1. Rh<sub>2</sub>FeIn in Fm-3m, no. 225: r2SCAN D<sub>calc</sub> 10.5 g/cm³
2. KTlGeTe<sub>3</sub> in P-1, no. 2: r2SCAN+rVV10 K 3p electron count per atom (filled states) 6.0, centre of gravity of the occupied K 3p states with respect to the top of the valence band -14.02 eV, Tl 6s electron count per atom (filled states) 1.9, centre of gravity of the occupied Tl 6s states with respect to the top of the valence band -4.69 eV, Tl 6p electron count per atom (filled states) 1.2, Ge 4s electron count per atom (filled states) 1.4
3. Y<sub>5</sub>Ag<sub>2</sub>Si<sub>2</sub> in Cmce, no. 64: r2SCAN electric field gradient V<sub>zz</sub> at Ag -8.18 ×10²¹ V/m², η of the EFG at Ag 0.16, electric field gradient V<sub>zz</sub> at Si 2.58 ×10²¹ V/m², η of the EFG at Si 0.49
4. TiTaAlC in P63mc: r2SCAN shear modulus G 134 GPa, modulus of elasticity 321 GPa, Poisson ratio (ν) 0.20, D<sub>calc</sub> 7.94 g/cm³, bulk modulus under hydrostatic loading 178 GPa, A^U 0.06
5. CsNaMnBr<sub>4</sub> in P2<sub>1</sub>/m, no. 11: r2SCAN+U+rVV10 shifted to the HSE06 gap n (E ∥ b, λ = 589 nm) 1.75, index of refraction along a at a wavelength of 589 nm 1.76, n(589 nm, E ⊥ ab) 1.78
6. C<sub>8</sub>H<sub>15</sub>AlN<sub>4</sub>O<sub>8</sub>P<sub>2</sub> in P-1, no. 2: r2SCAN+rVV10 Al 3p electron count per atom (filled states) 0.7, centre of gravity of the occupied Al 3p states with respect to the top of the valence band -5.42 eV, C 2p electron count per atom (filled states) 2.8, centre of gravity of the occupied C 2p states with respect to the top of the valence band -4.89 eV, P 3p electron count per atom (filled states) 1.1, centre of gravity of the occupied P 3p states with respect to the top of the valence band -5.65 eV
7. infinite-layer NdNiO<sub>2</sub>: r2SCAN+U elastic modulus c<sub>11</sub> 347 GPa, elastic modulus c<sub>12</sub> 145 GPa, elastic modulus c<sub>13</sub> 65.7 GPa, elastic modulus c<sub>33</sub> 269 GPa, elastic modulus c<sub>44</sub> 54.9 GPa, elastic modulus c<sub>66</sub> 102 GPa
8. U<sub>2</sub>PtAl<sub>3</sub> in P6<sub>3</sub>/mmc, no. 194: r2SCAN N_6d(E<sub>F</sub>) of U in states/(eV·U atom) 0.48, N_5f(E<sub>F</sub>) of U in states/(eV·U atom) 1.68, N_5d(E<sub>F</sub>) of Pt in states/(eV·Pt atom) 0.20, N_3p(E<sub>F</sub>) of Al in states/(eV·Al atom) 0.19
9. LaCoRuSi<sub>2</sub> in I-4m2, no. 119: r2SCAN NN Co–Si separation 2.33 angstrom, NN Ru–Si separation 2.33 angstrom, NN La–Si separation 3.22 angstrom
10. ErBi2O4Br in P4/mmm: HSE06 (remark: 4f levels left out) theoretical minimum direct band gap 2.85 eV, theoretical energy gap including spin-orbit interaction 2.17 eV, theoretical lowest direct bandgap including spin-orbit interaction 2.68 eV
11. Y<sub>4</sub>BiTeSe<sub>2</sub> in P2/m, no. 10: r2SCAN+rVV10 wavelength of the reflectance dip 520 nm, R<sub>min</sub> at the reflectivity dip 26 %
12. AgSbF6 in R-3: r2SCAN energy above hull (E<sub>hull</sub>) 0.0 meV/atom, cohesive energy per atom 3.56 eV atom⁻¹, D<sub>calc</sub> 4.51 g/cm³, energy of formation including the spin-orbit interaction -2.214 eV atom⁻¹ [measured: AgSbF6 (KSbF6 type, cubic, Ia-3): density = 4.75 g/cm³ (pycnometry)]